DD-PBE0 predicts that CsPbInBr6 [P312] has a calculated VBM–CBM gap of 4.59 eV.
MACE-MPA-0 (machine-learned potential) gives an Al_Zn center in Ba2ZnSi3 [Fmmm] (1 in 4) a substitution energy of 0.32 eV.
rSCAN predicts that TaNbMo2As8 [Pm] (remark: doubtful: it includes the strain energy of another functional's geometry) has an E_form of -0.42 eV atom⁻¹.
B1WC gives HgZn5S5Se [P3m1] a calculated widest gap in the density of states around EF of 1.954 eV and a calculated HOMO-LUMO gap of 1.954 eV.
PET-OMAD-S (machine-learned potential) predicts that the (110) TaMoO4 surface [I4_1md] (7.3 Å film) has a specific surface energy of 1.49 J/m2.
MS-B86bl gives Co2Pt2NiAl [C2/m] a total magnetic moment per atom of 0.74 μB per atom.
HSE predicts that a neutral Hg_Se center (next to 3 Cd and 1 Hg) in PbCd2Hg2Se5 [P1] (30-atom cell, from the pure elements) (remark: doubtful: it includes the strain energy of another functional's geometry) has a formation energy E_f of 2.45 eV.
r²SCAN gives Pt2NiCu9 [Cmmm] an electronic DOS in a window of about ±0.4 eV centered on the Fermi energy of 0.554 states/eV per atom.
PET-OMat-S (machine-learned potential) predicts that a Mg_Ti center (14-fold site) in Ti2Ni [Fd-3m] (1 in 16) has a substitution energy of 0.25 eV.
r²SCAN predicts that an As_P center (next to 4 Cu and 3 Zr) in Zr2Cu2P3 [P-1] (1 in 12) has a lattice parameter a of 3.682 Å, a lattice parameter b of 7.010 Å, a c-axis lattice parameter of 9.283 Å, an average distance from the impurity site to the 7 nearest atoms of 2.536 Å and a ΔV_atom/V_atom of 0.979 %.
BLYP gives Ir2Ni3Cu3Al8 [P4mm] an electronic DOS in a window of about ±0.4 eV centered on the Fermi energy of 0.332 states/eV per atom.
HISS predicts that the (100) BaCuCoF6 surface [C2] (8.4 Å film) has an ionisation energy of 8.12 eV.
GGA-PBEsol predicts that a neutral Va_Hf center in Hf4NiAl [P4/mcc] (24-atom cell, from the pure elements) has a formation energy E_f of 2.66 eV.
r²SCAN predicts that the (10-10) surface of Ni6Cu3Sn2Sb [P-3m1] (10.8 Å film) has an average nearest-neighbour interatomic distance of 2.465 Å, a separation of the film's two opposite outermost atomic planes of 9.538 Å and a minimum nearest-neighbour distance of 2.362 Å.
GGA-PBEsol predicts that the (11-20) surface of MgPbSSe [P-6m2] (7.9 Å film) has an E_vac − E_CBM of 3.62 eV.
r²SCAN predicts that the (010) Zn2Ga3Al3 surface [Immm] (9.9 Å film) has an average nearest-neighbour interatomic distance of 2.800 Å, a separation of the film's two opposite outermost atomic planes of 8.412 Å and a minimum nearest-neighbour distance of 2.769 Å.
HSE predicts that HgZn4Se3STe [Pm] has a calculated VBM–CBM gap of 0.19 eV.
r²SCAN+rVV10 predicts that ScVFe2 [P4/mmm] (remark: doubtful: it includes the strain energy of another functional's geometry) has an E_form of 0.04 eV atom⁻¹.
GGA-PBEsol predicts that a P_N center (site 6 of 6) in Sc2In3GaN6 [Cm] (1 in 24) (remark: doubtful: the cell isn't fully relaxed) has a calculated widest gap in the density of states around EF of 0.737 eV and a calculated HOMO-LUMO gap of 0.737 eV.
r²SCAN gives the (001) AuO surface [C2/c] (10.2 Å film) a calculated VBM–CBM gap of 0.00 eV.
SevenNet-0 (machine-learned potential) predicts that Mg2Au2Ag [P4/mbm] has a mean atomic volume of 19.2 Å3/atom.
HSE predicts that the (100) ThIrSi3 surface [I4mm] (8.5 Å film) (remark: doubtful: it includes the strain energy of another functional's geometry) has a specific surface energy of 1.43 J/m2.
GGA-PBEsol predicts that the (100) surface of GdFe2B2 [I4/mmm] (7.2 Å film) has a total magnetic moment per atom of 1.92 μB per atom.
HISS gives LaAgF4 [P4/mmm] a calculated VBM–CBM gap of 5.85 eV.